DFT results

Calculations on an In atom (bonded to 5 O; to 6 O without the defect; 2.68 Å from the defect) at an O vacancy (charge +2; the missing O was bonded to 4 In; nearest metals In at 2.4 Å, In at 2.4 Å, In at 2.6 Å, In at 2.7 Å and In at 3.6 Å) in amorphous indium zinc oxide with an atomic In:Zn ratio of 5:1 with HSE06 on r²SCAN geometries (remark: such values missed their lab check, which had only other elements; a learned potential made the glass) yield a quadrupole coupling C_Q of ¹¹⁵In of 336 MHz.
With HSE06 on r²SCAN geometries, we obtain for an In atom (bonded to 5 O; to 6 O without the defect; 2.49 Å from the defect) at an O vacancy with one H 3.3 Å away (charge -1; as H on metal; the missing O was bonded to 3 In and 1 Zn; the metals nearest to the vacant site are In at 1.8 Å, In at 1.9 Å, In at 2.0 Å, In at 3.4 Å and In at 3.5 Å) in amorphous indium zinc oxide with an atomic In:Zn ratio of 2:1 (remark: such values missed their lab check, which had only other elements; a learned potential made the glass; metals trap two of the electrons, and in HSE06 such forms are almost never as stable as charge +1) a quadrupole coupling C_Q of ¹¹⁵In of 192 MHz.
With r²SCAN with semicore states, we obtain for an In atom (bonded to 5 O at 2.08 to 2.18 Å) in amorphous indium zinc oxide with an atomic In:Zn ratio of 1:2 (defect-free, quenched sample 6) (remark: such values missed their lab check, which had only other elements; a learned potential made the glass) a quadrupole coupling C_Q of ¹¹⁵In of 174 MHz.
Calculations on an In atom (bonded to 6 O; 3.98 Å from the defect) at an O vacancy holding one H (charge -1; as H on metal; the missing O was bonded to 3 Ga; nearest metals Ga at 1.5 Å, Ga at 2.1 Å, Ga at 2.4 Å, Ga at 3.7 Å and Ga at 3.8 Å) in a-InGaZnO (In:Ga:Zn = 1:4:1) with HSE06 on r²SCAN geometries (remark: such values missed their lab check, which had only other elements; a learned potential made the glass; metals trap two of the electrons, and in HSE06 such forms are almost never as stable as charge +1) yield a quadrupole coupling C_Q of ¹¹⁵In of 238 MHz.
Calculations on an In atom (bonded to 6 O; 3.62 Å from the defect) at interstitial H (charge -1; as a hydroxyl; nearest metals Zn at 2.4 Å, Zn at 2.5 Å, Ga at 2.9 Å, Ga at 3.2 Å and In at 3.3 Å) in a-InGaZnO (In:Ga:Zn = 3:1:2) with r2SCAN (remark: such values missed their lab check, which had only other elements; a learned potential made the glass; it may ionize in a larger cell; metals trap two of the electrons, and in HSE06 such forms are almost never as stable as charge +1; includes a lasting rearrangement of the glass; the sign means little, as η is near 1) yield a quadrupole coupling C_Q of ¹¹⁵In of 54 MHz and a field-gradient asymmetry η of 0.98.
Calculations on an In atom (bonded to 5 O; to 6 O without the defect; 2.52 Å from the defect) at an O vacancy holding one H (charge +1; as H on metal; the missing O was bonded to 1 In and 2 Ga; nearest metals Ga at 1.6 Å, In at 2.5 Å, Ga at 2.8 Å, Ga at 2.8 Å and In at 3.2 Å) in amorphous In-Ga-Zn oxide (In:Ga:Zn = 2:3:1) with HSE06 on r²SCAN geometries (remark: such values missed their lab check, which had only other elements; a learned potential made the glass; includes a lasting rearrangement of the glass) yield a quadrupole coupling C_Q of ¹¹⁵In of 354 MHz.
With LAK on r²SCAN geometries, we obtain for an In atom (bonded to 5 O; 3.03 Å from the defect) at interstitial H (charge -1; as a hydroxyl; nearest metals Zn at 2.5 Å, Zn at 2.7 Å, In at 2.8 Å, In at 2.8 Å and In at 3.0 Å) in amorphous indium zinc oxide with an atomic In:Zn ratio of 1:1 (remark: such values missed their lab check, which had only other elements; a learned potential made the glass; it may ionize in a larger cell; metals trap two of the electrons, and in HSE06 such forms are almost never as stable as charge +1; the sign means little, as η is near 1) a quadrupole coupling C_Q of ¹¹⁵In of -162 MHz.
With HSE06 on r²SCAN geometries, we obtain for an In atom (bonded to 5 O and 1 H; to 5 O without the defect; 1.94 Å from the defect) at an O vacancy with one H 3.4 Å away (charge -1; as H on metal; the missing O was bonded to 3 In and 1 Ga; the metals nearest to the vacant site are In at 1.5 Å, In at 2.0 Å, Ga at 2.2 Å, In at 3.3 Å and Ga at 3.6 Å) in amorphous indium gallium oxide with an atomic In:Ga ratio of 1:1 (remark: such values missed their lab check, which had only other elements; a learned potential made the glass; metals trap two of the electrons, and in HSE06 such forms are almost never as stable as charge +1) a quadrupole coupling C_Q of ¹¹⁵In of 347 MHz.
Calculations on an In atom (bonded to 6 O; to 5 O without the defect; 3.38 Å from the defect) at an O vacancy with one H 3.6 Å away (charge -1; as H on metal; the missing O was bonded to 1 In and 2 Ga; the metals nearest to the vacant site are In at 1.5 Å, Ga at 1.7 Å, In at 2.5 Å, Ga at 3.0 Å and Ga at 3.3 Å) in amorphous In-Ga oxide (In:Ga = 1:2) with r2SCAN (remark: such values missed their lab check, which had only other elements; a learned potential made the glass; metals trap two of the electrons, and in HSE06 such forms are almost never as stable as charge +1) yield a quadrupole coupling C_Q of ¹¹⁵In of 153 MHz and a field-gradient asymmetry η of 0.45.
Calculations on an In atom (bonded to 5 O; 3.71 Å from the defect) at interstitial H (charge -1; as H on metal; nearest metals In at 1.9 Å, In at 1.9 Å, Ga at 2.3 Å, In at 3.2 Å and Ga at 3.3 Å) in amorphous indium gallium oxide with an atomic In:Ga ratio of 2:1 with LAK on r²SCAN geometries (remark: such values missed their lab check, which had only other elements; a learned potential made the glass; usually not the lowest form at this charge) yield a quadrupole coupling C_Q of ¹¹⁵In of -148 MHz.
Calculations on an In atom (bonded to 5 O; 3.63 Å from the defect) at an O vacancy holding two H (charge 0; as two H on metals; the missing O was bonded to 4 Zn; nearest metals Zn at 1.7 Å, Zn at 2.0 Å, Zn at 2.5 Å, Zn at 3.1 Å and Zn at 3.4 Å) in amorphous indium zinc oxide with an atomic In:Zn ratio of 1:3 with r2SCAN (remark: such values missed their lab check, which had only other elements; a learned potential made the glass; includes a lasting rearrangement of the glass) yield a quadrupole coupling C_Q of ¹¹⁵In of -211 MHz and a field-gradient asymmetry η of 0.82.
Calculations on an In atom (bonded to 5 O; to 6 O without the defect; 3.69 Å from the defect) at an O vacancy holding two H (charge +2; as one H on metal and a hydroxyl; the missing O was bonded to 3 In; nearest metals In at 2.1 Å, In at 2.1 Å, In at 2.2 Å, In at 3.0 Å and In at 3.5 Å) in a-InGaZnO (In:Ga:Zn = 4:1:1) with LAK on r²SCAN geometries (remark: such values missed their lab check, which had only other elements; a learned potential made the glass; the structure isn't a minimum in HSE06; the sign means little, as η is near 1) yield a quadrupole coupling C_Q of ¹¹⁵In of -210 MHz.
With LAK on r²SCAN geometries, we obtain for an In atom (bonded to 5 O; 3.20 Å from the defect) at interstitial H (charge +1; as a hydroxyl; nearest metals In at 2.6 Å, Ga at 2.6 Å, In at 2.7 Å, In at 3.1 Å and In at 3.2 Å) in a-InGaZnO (In:Ga:Zn = 2:1:3) (remark: such values missed their lab check, which had only other elements; a learned potential made the glass; includes a lasting rearrangement of the glass) a quadrupole coupling C_Q of ¹¹⁵In of -211 MHz.
With r²SCAN with semicore states, we obtain for an In atom (bonded to 7 O at 2.03 to 2.59 Å) in amorphous In-Ga-Zn oxide (In:Ga:Zn = 3:2:1) (defect-free, quenched sample 4) (remark: such values missed their lab check, which had only other elements; a learned potential made the glass) a quadrupole coupling C_Q of ¹¹⁵In of -293 MHz.
With HSE06 on r²SCAN geometries, we obtain for an In atom (bonded to 7 O; to 6 O without the defect; 3.09 Å from the defect) at interstitial H (charge -1; as a hydroxyl; nearest metals Zn at 2.6 Å, In at 2.9 Å, In at 2.9 Å, Ga at 3.0 Å and In at 3.1 Å) in amorphous In-Ga-Zn oxide (In:Ga:Zn = 3:1:1) (remark: such values missed their lab check, which had only other elements; a learned potential made the glass; it may ionize in a larger cell; metals trap two of the electrons, and in HSE06 such forms are almost never as stable as charge +1) a quadrupole coupling C_Q of ¹¹⁵In of -225 MHz.
With LAK on r²SCAN geometries, we obtain for an In atom (bonded to 6 O; 3.70 Å from the defect) at an O vacancy with one H 2.9 Å away (charge -1; as H on metal; the missing O was bonded to 2 Ga and 1 Zn; the metals nearest to the vacant site are In at 2.1 Å, In at 2.1 Å, Zn at 2.2 Å, Zn at 3.3 Å and Ga at 3.4 Å) in a-InGaZnO (In:Ga:Zn = 2:1:2) (remark: such values missed their lab check, which had only other elements; a learned potential made the glass; it may ionize in a larger cell; metals trap two of the electrons, and in HSE06 such forms are almost never as stable as charge +1; includes a lasting rearrangement of the glass) a quadrupole coupling C_Q of ¹¹⁵In of -186 MHz.
With r²SCAN with semicore states, we obtain for an In atom (bonded to 6 O at 2.05 to 2.38 Å) in amorphous In-Ga-Zn oxide (In:Ga:Zn = 1:2:1) (defect-free, quenched sample 8) (remark: such values missed their lab check, which had only other elements; a learned potential made the glass; the sign means little, as η is near 1) a quadrupole coupling C_Q of ¹¹⁵In of 206 MHz.
With HSE06 on r²SCAN geometries, we obtain for an In atom (bonded to 5 O; 3.03 Å from the defect) at interstitial H (charge +1; as a hydroxyl; nearest metals In at 2.6 Å, In at 2.6 Å, Zn at 2.7 Å, Zn at 2.7 Å and In at 3.0 Å) in amorphous In-Ga-Zn oxide (In:Ga:Zn = 5:1:6) (remark: such values missed their lab check, which had only other elements; a learned potential made the glass) a quadrupole coupling C_Q of ¹¹⁵In of 332 MHz.
Calculations on an In atom (neighbours O at 2.07, 2.09, 2.15, 2.17 and 2.24 Å; nearest metal Ga at 3.14 Å; 3.64 Å from the defect) at an O vacancy (charge +2; the missing O was bonded to 2 Ga and 1 Zn; nearest metals Ga at 1.8 Å, Zn at 1.9 Å, Ga at 2.7 Å, Ga at 2.7 Å and Ga at 3.4 Å) in a-InGaZnO (In:Ga:Zn = 2:1:1) with r2SCAN (remark: such values missed their lab check, which had only other elements; a learned potential made the glass) yield a quadrupole coupling C_Q of ¹¹⁵In of -162 MHz and a field-gradient asymmetry η of 0.60.
With HSE06 on r²SCAN geometries, we obtain for an In atom (bonded to 5 O; to 6 O without the defect; 2.52 Å from the defect) at an O vacancy (charge +2; the missing O was bonded to 2 In and 2 Zn; nearest metals In at 2.1 Å, Zn at 2.4 Å, In at 2.5 Å, Zn at 2.7 Å and Zn at 2.9 Å) in amorphous In-Ga-Zn oxide (In:Ga:Zn = 5:1:3) (remark: such values missed their lab check, which had only other elements; a learned potential made the glass; includes a lasting rearrangement of the glass) a quadrupole coupling C_Q of ¹¹⁵In of 216 MHz.
Calculations on an In atom (bonded to 5 O at 2.05 to 2.18 Å) in amorphous indium gallium oxide with an atomic In:Ga ratio of 3:1 (defect-free, quenched sample 5) with LAK on r²SCAN geometries (remark: such values missed their lab check, which had only other elements; a learned potential made the glass; the sign means little, as η is near 1) yield a quadrupole coupling C_Q of ¹¹⁵In of -113 MHz.
Calculations on an In atom (bonded to 5 O; 2.49 Å from the defect) at an O vacancy holding two H (charge 0; as two H on metals; the missing O was bonded to 3 In and 1 Ga; nearest metals Ga at 1.8 Å, In at 2.3 Å, In at 2.4 Å, In at 2.5 Å and In at 3.6 Å) in a-InGaZnO (In:Ga:Zn = 10:1:1) with r2SCAN (remark: such values missed their lab check, which had only other elements; a learned potential made the glass; includes a lasting rearrangement of the glass) yield a quadrupole coupling C_Q of ¹¹⁵In of 150 MHz and a field-gradient asymmetry η of 0.54.
Calculations on an In atom (bonded to 5 O; 3.94 Å from the defect) at an O vacancy holding two H (charge 0; as two H on metals; the missing O was bonded to 3 Ga; nearest metals Ga at 1.9 Å, Ga at 2.0 Å, Ga at 2.1 Å, Ga at 3.7 Å and Ga at 3.9 Å) in amorphous indium gallium oxide with an atomic In:Ga ratio of 1:5 with r2SCAN (remark: such values missed their lab check, which had only other elements; a learned potential made the glass) yield a quadrupole coupling C_Q of ¹¹⁵In of 101 MHz and a field-gradient asymmetry η of 0.57.
Calculations on an In atom (bonded to 6 O; to 7 O without the defect; 2.47 Å from the defect) at an O vacancy (charge +2; the missing O was bonded to 1 In, 1 Ga and 1 Zn; nearest metals Ga at 2.4 Å, In at 2.5 Å, Zn at 2.6 Å, Ga at 2.8 Å and Zn at 3.3 Å) in low-density amorphous InGaZnO₄ (5.24 g/cm³) with r2SCAN (remark: such values missed their lab check, which had only other elements; a learned potential made the glass) yield a quadrupole coupling C_Q of ¹¹⁵In of 238 MHz and a field-gradient asymmetry η of 0.79.